First-principles data

Within DFT (r2SCAN), heavily titanium-doped In2O3 (Ia-3) with 6.25% indium-site substitution (1.9×10²¹ cm⁻³) (r2SCAN cell dimensions of the dopant-free crystal, periodic neutral dopants on 6-coordinate sites with O ligands, local point group 2, spin-orbit effects excluded) (remark: not checked against measurements; another form is close in energy, and other methods may prefer it) is found to have a penetration of the Fermi level into the rigid conduction band of the undoped host filled with as many electrons of 1.691 eV and a DOS(E_F) of the pristine host under equivalent rigid-band electron doping of 2.4e+21 per eV per cm³.

the gas-phase reaction Mo(N(CH3)2)4 + SiH3NHSiH3 → Mo(N(SiH3)2)(N(CH3)2)3 + HN(CH3)2 (second reactant: a molecular model of an imide bridge; surface modeled: silicon nitride) was studied in ωB97M-V//ωB97X-D3(BJ), where its Eckart transmission coefficient for the highest-energy transition state at 100 °C equals 2.3, its Eckart transmission coefficient for the highest-energy transition state at 200 °C equals 1.7, its Eckart transmission coefficient for the highest-energy transition state at 300 °C equals 1.4 and its Eckart transmission coefficient for the highest-energy transition state at 400 °C equals 1.3.

Al_C in zinc-blende SiC (Q = +3 e, N_unpaired = 2, Al shifted off the lattice site (quasi-interstitial with adjacent vacancy), free-carrier scattering omitted) was studied in r2SCAN + T-matrix and Boltzmann transport (remark: this method missed its lab check on dopants that give free carriers; the defect's scattering is probably a little low; leaves out scattering by the defect's spin or reorientation; may not be converged in the phonon mesh), where its lattice contribution to the thermal conductivity at 300 K with 1 × 10¹⁷ defects per cm³ equals 502 W/(m·K), its k_L (300 K, defect conc. 1e18 cm⁻³) equals 475 W/(m·K), its lattice thermal conductivity κ_l (300 K, 1e19 defects/cm³) equals 356 W/(m·K) and its 300 K lattice thermal conductivity at a defect density of 1E20 cm-3 equals 178 W/(m·K).

Within transition-state theory on r2SCAN+rVV10, the reaction [C8H17S]* + MoCl5 → Cl* + [C8H17S]MoCl4 at a full inhibitor layer of 1-octanethiol (bound by OctSH + OH* → C8H17S* + H2O; 4.5 per nm²) on a-Al2O3 slab with 7.2 surface OH per nm² (A = 1.11 nm², P = 10 Pa) (remark: not checked against measurements; from a constrained structure, not a true saddle; one patch of a glass that a learned potential made; the slab has a lower form; the top may be a constrained point on the way into the layer; with estimated vibrations) is found to have an Arrhenius activation energy for reaction from the adsorbed state (400 °C) of 0.69 eV, a log₁₀ of the Arrhenius prefactor for the surface reaction starting from the adsorbed state, in s⁻¹, at 400 °C of 12.2, a base-10 logarithm of the unimolecular rate constant from the adsorbed state in s⁻¹ at 400 °C of 7.0, a log10 of the back-reaction rate constant in s⁻¹ at 400 °C of 4.9 and a log10 of the reactive uptake coefficient at 400 °C of -6.7.

AlH3(N(CH3)3) adsorbed on Al/Ni-terminated NiAl(110) precovered with 3.2 CH2CHCH2 per nm² (0.94 nm² cell) was studied in rev-vdW-DF2, where its minimum bond length from adsorbed-species aluminum to surface nickel equals 2.35 Å, its shortest bond between an Al atom of the adsorbate and an Al atom of the surface equals 2.59 Å, its minimum bond length from adsorbed-species hydrogen to surface aluminum equals 1.97 Å, its minimum bond length from adsorbed-species hydrogen to surface nickel equals 1.61 Å, its Al–N bond length in the adsorbate equals 2.07 Å and its longest C-N bond length in the adsorbate equals 1.49 Å.

La-doped wurtzite AlN with La on 8.33% of cation sites ((0001) layer biaxially strained by +1%, one quasi-random Al44La4N48 structure, one polar domain) was studied in DFT (LDA) (remark: not checked against measurements), where its e33 equals 1.89 C/m², its e31 equals -0.61 C/m², its e15 equals -0.42 C/m² and its e31,f piezoelectric coefficient of a substrate-clamped film equals -1.31 C/m².

Within transition-state theory on ωB97M-V//r2SCAN+rVV10, the reaction O-H* + HfCp(NMe2)3 → O-Hf(C5H5)(NMe2)2* + HNMe2 (HfCp(NMe2)3 = (cyclopentadienyl)tris(dimethylamido)hafnium) at a full inhibitor layer of methanesulfonic acid (bound by MeSO3H + OH* → CH3SO3* + H2O; 3.4 per nm²), less one molecule per cell, on a-SiO2 slab with 4.1 surface OH per nm² (A = 1.45 nm², P = 10 Pa) (remark: not checked against measurements; a spectator ligand has slipped on or left its metal; an unconfirmed saddle; one patch of a glass that a learned potential made; the slab has a lower form; with estimated vibrations) is found to have a base-10 logarithm of the per-site net rate in s⁻¹ at 150 °C, assuming no competing reactions of -1.5, a base-10 logarithm of the per-site net rate in s⁻¹ at 250 °C, assuming no competing reactions of -2.4 and a base-10 logarithm of the per-site net rate in s⁻¹ at 350 °C, assuming no competing reactions of -3.0.

Ir–Cl bond scission of IrCl* to Ir* + Cl* over Ir(111) was studied in harmonic transition-state theory on optB88-vdW//rev-vdW-DF2 (remark: the same calculation in rev-vdW-DF2 missed its lab check on barriers), where its log10 k_fwd (s⁻¹) at 200 °C equals 0.9, its log10 k_fwd (s⁻¹) at 300 °C equals 2.9, its log10 k_fwd (s⁻¹) at 400 °C equals 4.3 and its log10 of the reverse rate constant in s⁻¹ at 300 °C, per site at unit coverages equals 11.3.